Simulation summary

formula	method	d_min(adatom–Mo) at the lowest-energy adsorption site [Å]	adatom z coordinate at its ground-state site, with the clean surface's topmost atom at z = 0 [Å]	Bader charge at the preferred adsorption site [e]	adatom local spin magnetic moment, magnitude, by Hirshfeld analysis at the energetically most favourable site [μ_B]
a single Hf adatom on Mo(110)	r2SCAN+rVV10	2.61	2.05	0.69	0.42